Simulation summary

| Crystal | Case | Functional | Remark | Result |
|---|---|---|---|---|
| B- and P-doped silica glass with B:P:Si = 3:2:14 (simulated as Si28B6P4O75) | reaction P=O + NH3 → P(NH2)-OH of one molecule with one P=O bond, at one 1.45 Å bond picked as typical, with the attacked P bonded to O at 1.45, O at 1.56, O at 1.56 and O at 1.58 Å, and the double bond's O to 1 P, in the product | r²SCAN+rVV10 | the glass is a bond-switching model | distance from the attacked P to the double bond's O 1.59 Å; separation between the P under attack and the incoming molecule's N 1.73 angstrom; interatomic distance between the reacting molecule's N and the migrating H 2.20 angstrom; distance from the double bond's O to the transferred H 1.00 Å |
| phosphosilicate glass (P/Si molar ratio 0.125, simulated as Si32P4O74) | reaction P=O + H2O → P(OH)-OH of one molecule with one P=O bond, at one 1.46 Å bond picked as typical, with the attacked P bonded to 4 O, and the double bond's O to 1 P, with the molecule beside it, before it reacts | r²SCAN+rVV10 | the glass is a bond-switching model | distance from the attacked P to the double bond's O 1.46 Å; separation between the P under attack and the incoming molecule's O 3.84 angstrom; interatomic distance between the reacting molecule's O and the migrating H 0.97 angstrom; distance from the double bond's O to the transferred H 2.07 Å |